First-principles data

4H-SiC(000-1) with one H per top C atom, after an uptake of 12.2 O nm⁻² (surface unit cell of 0.98 nm²) was studied in RPBE//r2SCAN+rVV10 (remark: a rebuilt layer, which a real surface needn't reach; on the hexagonally stacked one of this polytype's two terraces; r2SCAN+rVV10 missed its lab check on level shifts), where its vacuum level offset between the modified and unmodified surfaces (modified minus unmodified), referenced to the bulk-like region of the slab equals 0.23 eV.
Within r2SCAN+rVV10, initially bare α-quartz SiO2(0001), closed by siloxane bridges, after replacing 1.4 O per nm² by S (surface unit cell of 1.44 nm²) is found to have a vacuum level offset between the modified and unmodified surfaces (modified minus unmodified), referenced to the bulk-like region of the slab of -0.04 eV.
initially clean beta-Si3N4(10-10) after adsorption of 6.8 × 10¹⁴ HBr molecules/cm² (surface unit cell of 1.32 nm²) was studied in HSE06//r2SCAN+rVV10 (remark: a rebuilt layer, which a real surface needn't reach), where its vacuum level offset between the modified and unmodified surfaces (modified minus unmodified), referenced to the bulk-like region of the slab equals -0.48 eV.
H-terminated Ge(110) (one H per top Ge) with 8.8 O per nm² adsorbed (surface unit cell of 1.36 nm²) was studied in rev-vdW-DF2//r2SCAN+rVV10 (remark: r2SCAN+rVV10 missed its lab check on level shifts), where its vacuum level offset between the modified and unmodified surfaces (modified minus unmodified), referenced to the bulk-like region of the slab equals 1.42 eV.
Within r2SCAN+rVV10, a rearranged form of amorphous Al2O3 with F, after replacing 5.4 O per nm² by 2 F each (1.11 nm² cell) (remark: a rebuilt layer, which a real surface needn't reach; one patch of a glass that a learned potential made) is found to have a vacuum level offset between the modified and unmodified surfaces (modified minus unmodified), referenced to the bulk-like region of the slab of -0.62 eV.